When an N atom (bonded to 3 Si at 1.71 to 1.76 Å; 6.6 Å from the defect's centre; 2.9 Å into the amorphous Si3N4 from the interface) at interstitial O (charge -2; 0.8 Å into the amorphous SiO2 from the interface) in a stack of SiO2 on Si3N4 is calculated with PBEsol ΔSCF on HSE06 geometries (remark: atoms' shifts narrowly missed their lab check; one small model of the interface; atoms move off their sites), the final-state contribution to the N 1s core-level shift relative to the same atom without the defect is 0.03 eV.